Computed values

optB88-vdW//rev-vdW-DF2 gives the reaction Rh(acac)3(g) + 24 N2O(g) → Rh(s) + 15 CO2(g) + 21/2 H2(g) + 24 N2(g) (acac: acetylacetonate) (remark: this method missed its lab check, putting depositions too far uphill) an electronic reaction energy ΔEr of -53.99 eV, a Gibbs free energy change at 200 °C for gaseous reactants and products each at 1 bar of -73.31 eV, a Gibbs free energy change at 300 °C for gaseous reactants and products each at 1 bar of -76.67 eV and a Gibbs free energy change at 400 °C for gaseous reactants and products each at 1 bar of -80.10 eV. r2SCAN+rVV10//rev-vdW-DF2 gives MoF2 adsorbed on Si-terminated hexagonal MoSi2(10-11) (remark: the same calculation in rev-vdW-DF2 missed its lab check) an energy of formation from Mo(s), HF(g) and H2(g) of -1.69 eV. DFT-HSE06 predicts that nitrogen on the oxygen site paired with fluorine on the oxygen site (N(O)–F(O)) in monoclinic InGaZnO4 [P2/m, #10] (cation-ordered structure, lowest-energy configuration for each charge state) (remark: the supercell may bias an open shell's anisotropy; not checked against measurements) has a dE_f/dε_∥ ((001) biaxial strain, tension positive, charge state +1, EF = E_VBM) of 50 meV/% and a strain derivative of the defect formation energy under uniaxial tension along [100], charge state +1, Fermi level at the VBM of 10 meV/%. LDA on r2SCAN+rVV10 geometries predicts that an unsupported 8-cation-layer HfO2 (112) slab cleaved from the tetragonal P42/nmc phase (indexed in a 3.6 × 3.6 × 5.2 Å basis, double-sided replacement of oxygen with NH, 1 per side per 36 Å² cell) (remark: not checked against measurements; it may have no barrier to the lower form; sensitive to the arrangement of H; only metastable) has an absolute value of the vacuum-level discontinuity across the film of 0.00 eV.